Computed values

[GAM] tetragonal AlGaCu4TiSc (space group #123), Sn_Al center, substituted fraction x = 1/4 (remark: doubtful: it includes the strain energy of another functional's geometry): substitution energy = 0.29 eV
[MACE-MPA-0 (machine-learned potential)] monoclinic In3Zn8La3 (space group #12), Cd_In center (8-fold site), substituted fraction x = 1/6: substitution energy = 0.14 eV
[BEEF-vdW] tetragonal InNi2Mg (space group #123), Cu_Mg center, substituted fraction x = 1/8: substitution energy = 0.70 eV
[hybrid DFT (HSE06)] orthorhombic TaLaO4, Ce_Ta center, substituted fraction x = 1/4 (remark: doubtful: it includes the strain energy of another functional's geometry): substitution energy = 2.14 eV
[DFT-PBEsol] IrCo6Ni5 (space group Cmmm), Ru substituting for Co (next to 4 Co, 2 Ir and 6 Ni), 1 in 18: substitution energy = 0.55 eV
[DFT-PBEsol] cubic Al16Rh7Ti6 (space group #225), Nb_Ti center, substituted fraction x = 1/6: substitution energy = 0.01 eV
[DFT (r2SCAN)] hexagonal Nb2TaCN2 (space group #187), W_Nb center (next to 3 C and 3 N), substituted fraction x = 1/16: substitution energy = 1.48 eV
[r2SCAN+rVV10] trigonal IrZrP (space group #157), Ni_Ir center, substituted fraction x = 1/9 (remark: doubtful: it includes the strain energy of another functional's geometry): substitution energy = 0.06 eV